Simulation summary

Calculations on a surface O atom (bonded to Si, and to Hf of the adsorbate; 0.4 Å below the adsorbate-free surface's top heavy atom) beside the adsorbed product of the step O-HfCl3* + iPrOH → O-HfCl2(OiPr)* + HCl (earlier: HfCl4 binds at O-H and loses Cl as HCl) on hydroxylated α-cristobalite SiO2(101) (single silanols, 4.9 OH/nm²) (adsorption density 0.61 nm⁻²) with r2SCAN ΔSCF on r2SCAN+rVV10 geometries (remark: its lab check passed, but had no case like this; the product may have lower forms) yield a core-level O 1s binding energy (from the vacuum level of the adsorbate-free surface, calibrated to one measured line) of 537.04 eV, a core-level O 1s binding-energy shift (relative to the substrate's own line) of -0.93 eV, an initial-state part of the O 1s shift (relative to the substrate's own line) of -0.30 eV and a final-state (screening) part of the O 1s shift (relative to the substrate's own line) of -0.63 eV.